Compound, Symmetry, Method, Result
Pb2CN2Cl2, C2/m, PET-OMAD-S (machine-learned potential), shear modulus (VRH average) 14.33 GPa; Young's modulus (Voigt–Reuss–Hill average) 38.39 GPa; Poisson's ratio (Hill) 0.339; longitudinal sound velocity vl (polycrystalline) 3.147 km s⁻¹; polycrystalline transverse sound velocity 1.552 km s⁻¹; θD from elastic constants 188.2 K
LaZn3Al, I4mm, SevenNet-l3i5 (machine-learned potential), shear modulus (VRH average) 16.87 GPa; Young's modulus (Voigt–Reuss–Hill average) 46.25 GPa; second-order elastic constant C11 82.41 GPa; second-order elastic constant C12 37.13 GPa; second-order elastic constant C13 55.00 GPa; second-order elastic constant C33 80.93 GPa
Zr12C6As2PSe3, P-62m, SevenNet-0 (machine-learned potential), "shear modulus (VRH average) 70.67 GPa; Young's modulus (Voigt–Reuss–Hill average) 182.8 GPa; largest normal-mode wavenumber at the simulation cell's Brillouin-zone center 425.9 cm⁻¹; E_mix (ref. Zr4C2PSe and Zr4C2AsSe, both P-6m2) 1.933 meV atom⁻¹; Poisson's ratio (Hill) 0.294; longitudinal sound velocity vl (polycrystalline) 6.044 km s⁻¹"
AgAlSSe, Cc, HSE06, shear modulus (VRH average) 20.85 GPa; Young's modulus (Voigt–Reuss–Hill average) 56.14 GPa; Poisson's ratio (Hill) 0.346; longitudinal sound velocity vl (polycrystalline) 4.466 km s⁻¹; polycrystalline transverse sound velocity 2.165 km s⁻¹; θD from elastic constants 254.9 K
Ba2AlBiO6, Fm-3m, PBEsol, shear modulus (VRH average) 91.29 GPa; Young's modulus (Voigt–Reuss–Hill average) 225.2 GPa; second-order elastic constant C11 239.1 GPa; second-order elastic constant C12 91.68 GPa; second-order elastic constant C44 105.3 GPa; Poisson's ratio (Hill) 0.234
MgTi2O4, Cmcm, SevenNet-l3i5 (machine-learned potential), shear modulus (VRH average) 76.27 GPa; Young's modulus (Voigt–Reuss–Hill average) 200.0 GPa; Poisson's ratio (Hill) 0.311; longitudinal sound velocity vl (polycrystalline) 7.984 km s⁻¹; polycrystalline transverse sound velocity 4.181 km s⁻¹; θD from elastic constants 646.1 K
FeIr8, I4/mmm, MACE-MPA-0 (machine-learned potential), shear modulus (VRH average) 211.6 GPa; Young's modulus (Voigt–Reuss–Hill average) 536.4 GPa; second-order elastic constant C11 686.4 GPa; second-order elastic constant C12 196.5 GPa; second-order elastic constant C13 270.5 GPa; second-order elastic constant C33 610.8 GPa
Fe2Ru3Co4Ni, Pm, MACE-MPA-0 (machine-learned potential), shear modulus (VRH average) 76.38 GPa; Young's modulus (Voigt–Reuss–Hill average) 204.6 GPa; largest normal-mode wavenumber at the simulation cell's Brillouin-zone center 265.8 cm⁻¹; Poisson's ratio (Hill) 0.340; longitudinal sound velocity vl (polycrystalline) 5.681 km s⁻¹; polycrystalline transverse sound velocity 2.800 km s⁻¹
Ga5N3Se2S, Pmm2, PET-OMAD-S (machine-learned potential), "shear modulus (VRH average) 60.52 GPa; Young's modulus (Voigt–Reuss–Hill average) 151.0 GPa; largest normal-mode wavenumber at the simulation cell's Brillouin-zone center 609.2 cm⁻¹; E_mix (ref. Ga5N3Se3 and Ga5N3S3, both Pmm2) 17.30 meV atom⁻¹; Poisson's ratio (Hill) 0.247; longitudinal sound velocity vl (polycrystalline) 5.659 km s⁻¹"
Sr2RhAuC, P4/mmm, PET-OMat-S (machine-learned potential), shear modulus (VRH average) 28.50 GPa; Young's modulus (Voigt–Reuss–Hill average) 73.94 GPa; second-order elastic constant C11 98.69 GPa; second-order elastic constant C12 19.17 GPa; second-order elastic constant C13 25.61 GPa; second-order elastic constant C33 261.7 GPa
NaSr4Ta3O12, Im-3m, PBEsol, shear modulus (VRH average) 79.79 GPa; Young's modulus (Voigt–Reuss–Hill average) 201.7 GPa; second-order elastic constant C11 299.1 GPa; second-order elastic constant C12 63.97 GPa; second-order elastic constant C44 61.28 GPa; largest normal-mode wavenumber at the simulation cell's Brillouin-zone center 866.8 cm⁻¹
MgLaAgSi2, I-4m2, PET-OMAD-S (machine-learned potential), shear modulus (VRH average) 42.58 GPa; Young's modulus (Voigt–Reuss–Hill average) 108.4 GPa; second-order elastic constant C11 133.0 GPa; second-order elastic constant C12 48.04 GPa; second-order elastic constant C13 56.57 GPa; second-order elastic constant C33 127.2 GPa
ordered In0.8Ga0.2Te0.8Se0.2, Imm2, PET-OMAD-S (machine-learned potential), shear modulus (VRH average) 17.54 GPa; Young's modulus (Voigt–Reuss–Hill average) 46.75 GPa; Poisson's ratio (Hill) 0.332; longitudinal sound velocity vl (polycrystalline) 3.203 km s⁻¹; polycrystalline transverse sound velocity 1.605 km s⁻¹; θD from elastic constants 178.1 K
Ir4Rh4Ni, I4/mmm, PET-OMat-S (machine-learned potential), shear modulus (VRH average) 157.7 GPa; Young's modulus (Voigt–Reuss–Hill average) 397.6 GPa; second-order elastic constant C11 510.6 GPa; second-order elastic constant C12 133.1 GPa; second-order elastic constant C13 192.7 GPa; second-order elastic constant C33 433.0 GPa
Hf2ZrVN4, R3m, PET-MAD-S 1.6 (machine-learned potential), shear modulus (VRH average) 130.7 GPa; Young's modulus (Voigt–Reuss–Hill average) 330.2 GPa; second-order elastic constant C11 389.6 GPa; second-order elastic constant C12 134.2 GPa; second-order elastic constant C13 169.2 GPa; second-order elastic constant C33 372.8 GPa
rock-salt GeSe, Fm-3m, r²SCAN+rVV10, shear modulus (VRH average) 51.30 GPa; Young's modulus (Voigt–Reuss–Hill average) 122.7 GPa; second-order elastic constant C11 188.8 GPa; second-order elastic constant C12 6.48 GPa; second-order elastic constant C44 34.20 GPa; Poisson's ratio (Hill) 0.196
NiCu2Al2, Cm, EAM (force field), shear modulus (VRH average) 22.78 GPa; Young's modulus (Voigt–Reuss–Hill average) 62.57 GPa; Poisson's ratio (Hill) 0.373; longitudinal sound velocity vl (polycrystalline) 4.436 km s⁻¹; polycrystalline transverse sound velocity 1.995 km s⁻¹; θD from elastic constants 278.5 K
Sc3Au3Zn2Sn, Amm2, PET-MAD-S 1.6 (machine-learned potential), shear modulus (VRH average) 41.60 GPa; Young's modulus (Voigt–Reuss–Hill average) 109.3 GPa; largest normal-mode wavenumber at the simulation cell's Brillouin-zone center 235.7 cm⁻¹; Poisson's ratio (Hill) 0.314; longitudinal sound velocity vl (polycrystalline) 4.007 km s⁻¹; polycrystalline transverse sound velocity 2.087 km s⁻¹
InBi4Te7, P-3m1, GFN1-xTB (tight binding), shear modulus (VRH average) 19.53 GPa; Young's modulus (Voigt–Reuss–Hill average) 53.93 GPa; second-order elastic constant C11 105.7 GPa; second-order elastic constant C12 42.70 GPa; second-order elastic constant C13 73.18 GPa; second-order elastic constant C33 99.47 GPa
ordered Sc2Te1.75Se1.25, Pm, PET-MAD-S 1.6 (machine-learned potential), shear modulus (VRH average) 25.38 GPa; Young's modulus (Voigt–Reuss–Hill average) 65.06 GPa; largest normal-mode wavenumber at the simulation cell's Brillouin-zone center 255.1 cm⁻¹; Poisson's ratio (Hill) 0.282; longitudinal sound velocity vl (polycrystalline) 3.885 km s⁻¹; polycrystalline transverse sound velocity 2.142 km s⁻¹
BaCd, Pmma, PET-OMat-S (machine-learned potential), shear modulus (VRH average) 13.29 GPa; Young's modulus (Voigt–Reuss–Hill average) 32.52 GPa; Poisson's ratio (Hill) 0.223; longitudinal sound velocity vl (polycrystalline) 2.647 km s⁻¹; polycrystalline transverse sound velocity 1.581 km s⁻¹; θD from elastic constants 153.6 K
Pb3Sn3S2Se4, P-3m1, PBEsol, shear modulus (VRH average) 31.60 GPa; Young's modulus (Voigt–Reuss–Hill average) 79.93 GPa; second-order elastic constant C11 96.72 GPa; second-order elastic constant C12 28.54 GPa; second-order elastic constant C13 44.33 GPa; second-order elastic constant C33 81.67 GPa
KNaPdSe2, Cmc21, PET-OMAD-S (machine-learned potential), shear modulus (VRH average) 14.94 GPa; Young's modulus (Voigt–Reuss–Hill average) 38.51 GPa; Poisson's ratio (Hill) 0.289; longitudinal sound velocity vl (polycrystalline) 3.380 km s⁻¹; polycrystalline transverse sound velocity 1.842 km s⁻¹; θD from elastic constants 210.2 K
Li4Y3LuPt4Ge4, P-43m, PET-OMAD-S (machine-learned potential), "shear modulus (VRH average) 28.39 GPa; Young's modulus (Voigt–Reuss–Hill average) 78.24 GPa; largest normal-mode wavenumber at the simulation cell's Brillouin-zone center 345.6 cm⁻¹; E_mix (ref. LiLuPtGe and LiYPtGe, both F-43m) -0.031 meV atom⁻¹; Poisson's ratio (Hill) 0.378; longitudinal sound velocity vl (polycrystalline) 3.892 km s⁻¹"